Co (Fm-3m); PBE (remark: doubtful); B_0: 205 GPa; vs experiment: bulk modulus 187 GPa (fcc)
In4GaSbAs4 (I-4m2); PET-OMAD-S (machine-learned potential); V/N: 28.3 Å³ per atom
ordered Hf0.5Zr0.5O2 (Pban); PBE; ΔE (vs. P4/nbm phase): -13.38 meV per atom
LiMg2Pt (Fm-3m), -1% biaxial strain in the (111) plane; LDA; DOS within ~0.2 eV of E_F: 0.346 states/eV per atom; Fermi velocity averaged over the Fermi surface: 8.460 10⁵ m/s; energy difference ΔE with respect to the unstrained lattice: 2.075 meV per atom; avg. in-plane stress (+ = tension): -1.902 GPa
rocksalt ZrN (Fm-3m), +2% biaxial strain in the (001) plane, other dimensions held; LDA; calculated energy band gap: 0.00 eV; vs experiment: unstrained ZrN (NaCl type, Fm-3m): band gap 0 eV (a metal, no gap)
PtZrS4 (C2/m); r2SCAN+rVV10; calculated energy band gap: 0.76 eV
LiSbO2 (P4mm), +0.8% uniaxial strain along [110]; GW (G0W0 from PBE); calculated energy band gap: 2.39 eV
PbCdTi2 (Pmmm), +1.5% biaxial strain in the (001) plane, other dimensions held; WC (remark: without LO-TO splitting); highest-frequency Γ mode without LO–TO splitting: 216 cm-1
BiTl2SbSe4 (C2/m), +1% biaxial strain in the (010) plane; PBEsol; longest Se bond length in the first coordination shell: 3.232 Å; ε_zz (z normal to the (010) plane): -0.682 %
SnGeSTe (R3m); HSE06@PBE; calculated energy band gap: 0.52 eV
Ge2Bi2Te5 (Cm), +1% biaxial strain in the (010) plane; PBEsol (remark: doubtful: the gap is so narrow that the bands may be inverted); harmonic average of the effective mass of holes over crystal directions: 0.213 m_0
SrLiFeO3 (P2/m); PBEsol; V/N: 12.7 Å³ per atom
Ru4LaGdSi4 (Cmmm); PBE; magnetization M: 0.71 μ_B/atom
WGeSiO6 (P2), +1.6% biaxial strain in the (010) plane, other dimensions held; rev-vdW-DF2; mean distance to the closest neighbouring atom: 1.697 Å; distance from silicon to the closest atom in its first coordination shell: 1.599 Å; longest Si bond length in the first coordination shell: 1.683 Å
LiI (Fm-3m); GW (G0W0 from PBE); calculated smallest valence-to-conduction band gap at the same k-point: 6.141 eV; vs experiment: band gap 6.1 eV (rock salt, mostly low-temperature values)
Ge2Sb2Te5 (P1); PET-OMAD-S (machine-learned potential); V/N: 29.9 Å³ per atom